{"compound": "CuNiO4", "system": "2D form, strained +3% along both in-plane axes", "method": "HSE06 hybrid DFT", "magnetic moment [μB per atom]": 0.17}
{"compound": "orthorhombic Gd3GaO6", "space_group": "Cmc2_1", "method": "PBE+U", "magnetic moment [μB per atom]": 2.10}
{"compound": "nickel iodide", "system": "2D form", "method": "PBEsol+U", "remark": "not the ground state", "magnetic moment [μB per atom]": 0.67}
{"compound": "monoclinic CsNiSn3O8", "space_group": "Cm", "method": "r2SCAN meta-GGA", "magnetic moment [μB per atom]": 0.08}
{"compound": "tetragonal MnFePdNi5", "space_group": "P4/mmm", "method": "PW91", "magnetic moment [μB per atom]": 1.20}
{"compound": "Fe3AlSi", "space_group": "Pm-3m", "method": "DFT-LDA", "magnetic moment [μB per atom]": 0.80}
{"compound": "NiFeCr4S8", "space_group": "F-43m", "method": "GGA-PBEsol", "remark": "not the ground state", "magnetic moment [μB per atom]": 0.87}
{"compound": "tetragonal BaSnRu2O6", "space_group": "P4/mmm", "method": "GGA-PBE", "magnetic moment [μB per atom]": 0.29}
{"compound": "cubic Co3Fe", "space_group": "Pm-3m", "system": "with the lattice vectors of Pt3Fe", "method": "revPBE", "magnetic moment [μB per atom]": 2.10}
{"compound": "Ru3Co2Ni", "space_group": "P-3m1", "method": "DFT-LDA", "magnetic moment [μB per atom]": 0.00}
{"compound": "orthorhombic Mg2VCr2O8", "space_group": "Cmce", "method": "PBE+U", "magnetic moment [μB per atom]": 0.39}
{"compound": "orthorhombic CuCoPtNi", "space_group": "Pmmm", "system": "biaxially strained by -0.75% in the (100) plane", "method": "GGA-PBEsol", "magnetic moment [μB per atom]": 0.65}
{"compound": "Hf2VSe6", "system": "sheet, +1.2% biaxial strain in its plane", "method": "WC", "magnetic moment [μB per atom]": 0.13}
{"compound": "FePt2Ni9", "space_group": "P4/mmm", "system": "+2% biaxial strain in the (110) plane", "method": "GGA-PBEsol", "magnetic moment [μB per atom]": 0.76}
{"compound": "rhombohedral cesium manganese chloride", "space_group": "R-3m", "method": "SCAN", "remark": "not the ground state", "magnetic moment [μB per atom]": 1.00}
{"compound": "orthorhombic Gd2S2Se", "space_group": "Pnma", "method": "PBE+U", "magnetic moment [μB per atom]": 0.00}
{"compound": "orthorhombic Fe2PtPd", "space_group": "Pmmm", "method": "GGA-PBEsol", "magnetic moment [μB per atom]": 1.61}
{"compound": "NdAu2Ge2", "space_group": "I4/mmm", "method": "GGA-PBEsol", "magnetic moment [μB per atom]": 0.69}
{"compound": "cubic Ba2TiRuO6", "space_group": "Fm-3m", "method": "DFT-LDA", "magnetic moment [μB per atom]": 0.19}
{"compound": "NaLaRu2O6", "space_group": "I-42m", "method": "GGA-PBE", "magnetic moment [μB per atom]": 0.36}
{"compound": "trigonal CrMnP2", "space_group": "P-3m1", "method": "GGA-PBE", "magnetic moment [μB per atom]": 0.34}
{"compound": "rhombohedral Bi2RuAlO6", "space_group": "R-3", "method": "GGA-PBEsol", "magnetic moment [μB per atom]": 0.10}
{"compound": "tetragonal Ti4CoNiCu2", "space_group": "P4mm", "system": "biaxially strained by +3.6% in the (110) plane", "method": "GGA-PBE", "magnetic moment [μB per atom]": 0.15}
{"compound": "hexagonal CoPt", "space_group": "P6_3/mmc", "method": "GGA-PBEsol", "magnetic moment [μB per atom]": 1.09, "measured": "CoPt (CuAu type, P4/mmm): saturation moment per atom 1 μB (0 K, ordered state)"}
{"compound": "tetragonal Fe2Co3Ni3", "space_group": "P-4m2", "system": "biaxially strained by +2.25% in the (001) plane", "method": "GGA-PBEsol", "magnetic moment [μB per atom]": 1.49}
{"compound": "Li2Ag4CoO4", "space_group": "P42/nmc", "method": "PBE+U", "magnetic moment [μB per atom]": 0.28}
{"compound": "hexagonal NiCu", "space_group": "P-6m2", "method": "rSCAN", "remark": "doubtful", "magnetic moment [μB per atom]": 0.16}
{"compound": "hexagonal Mn2SeTe", "space_group": "P-6m2", "method": "LAK", "magnetic moment [μB per atom]": 0.00}
{"compound": "MgMnOS", "space_group": "Cm", "system": "+3.6% uniaxial strain along [100]", "method": "GGA-PBE", "magnetic moment [μB per atom]": 0.00}
{"compound": "hexagonal Cr4AlPbC2", "space_group": "P-6m2", "method": "GGA-PBEsol", "magnetic moment [μB per atom]": 0.26}
{"compound": "monoclinic Pd2CoNiO4", "space_group": "P2/m", "system": "-3% [001] uniaxial strain", "method": "DFT-LDA", "magnetic moment [μB per atom]": 0.09}
{"compound": "FeB5Si4", "space_group": "R3m", "method": "GGA-PBE", "magnetic moment [μB per atom]": 0.00}